K2SnSeTe (P21/m), substitutional Bi impurity at the Te site, 25% Bi by r2SCAN meta-GGA -> a-axis lattice constant 9.236 Å, b-axis lattice constant 4.410 Å, c 9.891 Å, mean distance between the dopant and its 2 nearest neighbours 2.981 Å, relative change in volume per atom -0.300 %
Sc4Cu2GaAl (R-3m), substitutional Pb impurity at the Al site, 1 in 4 by r2SCAN meta-GGA -> a-axis lattice constant 4.707 Å, c 23.04 Å, mean distance between the dopant and its 14 nearest neighbours 3.152 Å, relative change in volume per atom 1.317 %
Na2GeHfSe4 (P2/m), substitutional In impurity at the Ge site, 1 in 4 by r2SCAN meta-GGA -> a-axis lattice constant 6.967 Å, b-axis lattice constant 3.921 Å, c 7.182 Å, mean distance between the dopant and its 6 nearest neighbours 2.790 Å, relative change in volume per atom -0.001 %
In6GaAs2Sb5 (R3m), substitutional Al impurity at the In site (site 4 of 6), 16.7% Al by r2SCAN meta-GGA -> a-axis lattice constant 4.470 Å, c 76.71 Å, mean distance between the dopant and its 4 nearest neighbours 2.700 Å, relative change in volume per atom -2.670 %
ScTaAl4 (F-43m), substitutional Hf impurity at the Sc site, 1 in 4 by r2SCAN meta-GGA -> a-axis lattice constant 7.340 Å, mean distance between the dopant and its 16 nearest neighbours 3.065 Å, relative change in volume per atom -0.415 %
TeI4 (P-1), S substituting for I (1-fold site), 1 in 24 by rVV10 -> a-axis lattice constant 7.059 Å, b-axis lattice constant 7.196 Å, c 8.453 Å, average distance from the dopant atom to the nearest neighboring atom 2.261 Å, relative change in volume per atom -2.150 %
Sc15TaAg8Zn8 (I4mm) by r2SCAN meta-GGA -> a-axis lattice constant 9.521 Å, c 13.38 Å
HfNbRh6 (P4/mmm) by r2SCAN meta-GGA -> a-axis lattice constant 5.505 Å, c 3.885 Å
scheelite-type BaWO4 (I41/a), substitutional Pb impurity at the W site, 25% Pb by DFT (PBEsol) -> a-axis lattice constant 5.671 Å, c 12.30 Å, mean distance between the dopant and its 4 nearest neighbours 2.082 Å, relative change in volume per atom 0.258 %
UIn3 (Pm-3m) by DFT (PBEsol) -> a-axis lattice constant 4.558 Å [measured: a = 4.601 Å (Cu3Au type, polycrystal, 298 K, X-ray diffraction)]
CaIrO3-type NaCoF3, substitutional O impurity at the F site (site 1 of 2), 1 in 18 by HSE06 hybrid DFT -> a-axis lattice constant 3.079 Å, b-axis lattice constant 10.18 Å, c 7.377 Å, mean distance between the dopant and its 2 nearest neighbours 1.827 Å
stannite Cu2ZnGeS4 (I-42m), substitutional vanadium impurity at the Zn site, 1 in 4 by r2SCAN meta-GGA -> a-axis lattice constant 5.303 Å, c 10.60 Å, mean distance between the dopant and its 4 nearest neighbours 2.306 Å, relative change in volume per atom 0.659 %